anti-CdCl2-type caesium oxide, (11-20) surface, 14.4 Å thick film; GGA-PBEsol; surface energy 0.21 J/m2
FeIr2Ni4Ge (Pmmm), Cu substituting for Ni, under -0.5% of biaxial strain in the (100) plane (on the ordered crystal's own axes), 6.25% Cu; GGA-PBE; mean density of states in a window of roughly ±0.4 eV centred on E<sub>F</sub> 0.895 states/eV per atom; spin polarisation of the electronic states near the Fermi level -17.66 %; net magnetic moment of the simulation cell (spin only) 21.41 μ_B; largest local magnetic moment (spin contribution) 2.864 μ_B
CoAl (R-3m), (11-20) surface, 4.1 Å film; DFT-LDA; WF 4.20 eV
Pd<sub>2</sub>PtS<sub>5</sub>Se, nanosheet; r2SCAN meta-GGA (remark: doubtful); IP 6.58 eV
ordered In<sub>0.5</sub>Ga<sub>0.5</sub>S (R3m, rhombohedral), nanosheet, 4 monolayers; rev-vdW-DF2; computed electronic band gap 0.72 eV
delafossite CuLaO<sub>2</sub>, neutral La on the Cu site (La<sub>Cu</sub>), supercell of 32 atoms; PBE+D3(BJ) (remark: doubtful); net magnetic moment of the simulation cell (spin only) 0.000 μ_B
zirconium dioxide (P4<sub>2</sub>/nmc, tetragonal), (100) surface, 5.4 Å thick film; HSE06 hybrid DFT; EA 1.80 eV; vs lab value: ZrO2 (phase not stated): electron affinity = 2.4 eV
quartz-type germania, (0001) surface, 5.7 Å thick film; GGA-PBEsol; surface energy 1.77 J/m2